Calculated properties

Calculations on B8 BaO with r2SCAN+rVV10 yield a net spin moment of 0.00 μ_B/atom. Calculations on Pt2Th [I4/mmm, #139] with DFT (PBEsol) yield a temperature coefficient of the phonon-limited resistivity at room temperature of 0.35 % per K.